Computed values

Y3Sc2Ge3 in No. 193 by r2SCAN -> site-resolved magnetic moment (Y) 0.04 Bohr magnetons, site-resolved magnetic moment (Sc) 0.15 Bohr magnetons
Cr5Ir in No. 123 by r2SCAN -> site-resolved magnetic moment (Ir) 0.15 Bohr magnetons
In3PaBr7 in Cm by r2SCAN+rVV10 -> site-resolved magnetic moment (Pa) 0.96 Bohr magnetons
NaAmP2S6 in No. 2 by r2SCAN -> site-resolved magnetic moment (Am) 5.89 Bohr magnetons
TlCuNpS3 in No. 63 by r2SCAN -> site-resolved magnetic moment (Cu) -0.06 Bohr magnetons, site-resolved magnetic moment (Np) 2.98 Bohr magnetons
Rb3K3NiBr8 in No. 166 by r2SCAN+U+rVV10 -> site-resolved magnetic moment (Ni) 1.68 Bohr magnetons
WNiIr2 in No. 139 by r2SCAN -> site-resolved magnetic moment (Ni) 0.18 Bohr magnetons, site-resolved magnetic moment (Ir) 0.05 Bohr magnetons
Ca2MgPuO6 in No. 14 by r2SCAN+U -> site-resolved magnetic moment (Pu) 2.10 Bohr magnetons
TlPuVO6 in No. 5 by r2SCAN+U -> site-resolved magnetic moment (Pu) 1.65 Bohr magnetons
VS2 in P63mc by r2SCAN+rVV10 -> site-resolved magnetic moment (V) 1.05 Bohr magnetons
SrScSb in I4/mmm by r2SCAN+rVV10 -> site-resolved magnetic moment (Sc) 0.50 Bohr magnetons
PuSn4Te5 in I4/mmm by r2SCAN+rVV10 -> site-resolved magnetic moment (Pu) 5.39 Bohr magnetons
SrRh2Cu4 in No. 139 by r2SCAN -> site-resolved magnetic moment (Rh) 0.57 Bohr magnetons
Rb2RhI2Br4 in No. 69 by r2SCAN+rVV10 -> site-resolved magnetic moment (Rh) 0.25 Bohr magnetons, site-resolved magnetic moment (I) 0.13 Bohr magnetons
Ca2PtPuO6 in No. 12 by r2SCAN+U -> site-resolved magnetic moment (Pt) -0.12 Bohr magnetons, site-resolved magnetic moment (Pu) 2.16 Bohr magnetons
Cs2InCmI6 in No. 225 by r2SCAN+rVV10 -> Cm magnetic moment 6.80 Bohr magnetons
ScMnRh2 in No. 123 by r2SCAN -> site-resolved magnetic moment (Sc) -0.15 Bohr magnetons, site-resolved magnetic moment (Mn) 3.97 Bohr magnetons, site-resolved magnetic moment (Rh) 0.41 Bohr magnetons
Na4PaPu3S8 in No. 166 by r2SCAN -> site-resolved magnetic moment (Pa) 1.03 Bohr magnetons, site-resolved magnetic moment (Pu) 4.92 Bohr magnetons
CeCr(BO3)2 in R-3 by r2SCAN+U -> site-resolved magnetic moment (Ce) 0.97 Bohr magnetons, site-resolved magnetic moment (Cr) 2.47 Bohr magnetons
TiTaMn in No. 74 by r2SCAN -> site-resolved magnetic moment (Ti) -0.74 Bohr magnetons, site-resolved magnetic moment (Ta) -0.31 Bohr magnetons, site-resolved magnetic moment (Mn) 2.02 Bohr magnetons
Ba2NiRuO6 in R-3m by r2SCAN+U -> site-resolved magnetic moment (Ni) 1.65 Bohr magnetons
CsIn2NpCl6 in R3 by r2SCAN+U -> site-resolved magnetic moment (Np) 3.69 Bohr magnetons
Li2USnCl8 in No. 2 by r2SCAN+U -> site-resolved magnetic moment (U) 1.87 Bohr magnetons
UCo3B2 in No. 191 by r2SCAN -> site-resolved magnetic moment (U) 1.69 Bohr magnetons, site-resolved magnetic moment (Co) -0.12 Bohr magnetons
V2Mo2Cr in No. 63 by r2SCAN -> site-resolved magnetic moment (Cr) 1.59 Bohr magnetons
Sr8Zn2In in No. 12 by r2SCAN -> site-resolved magnetic moment (Zn) 0.26 Bohr magnetons, site-resolved magnetic moment (In) 0.15 Bohr magnetons
Tl2BiW3O12 in R-3m by r2SCAN -> site-resolved magnetic moment (Bi) 0.09 Bohr magnetons
Nb2CrFe in P4/mmm by r2SCAN -> site-resolved magnetic moment (Nb) -0.38 Bohr magnetons, site-resolved magnetic moment (Cr) 0.56 Bohr magnetons, site-resolved magnetic moment (Fe) 1.90 Bohr magnetons
GaPuO3 in Pnma by r2SCAN+U -> site-resolved magnetic moment (Pu) 4.46 Bohr magnetons
Cs2LiVF6 in C2/m by r2SCAN+U -> site-resolved magnetic moment (V) 1.52 Bohr magnetons
Fe3Rh4Al in No. 47 by r2SCAN -> site-resolved magnetic moment (Al) -0.04 Bohr magnetons
Cs2Ce2US6 in No. 12 by r2SCAN+rVV10 -> site-resolved magnetic moment (Ce) 0.99 Bohr magnetons, site-resolved magnetic moment (U) 1.91 Bohr magnetons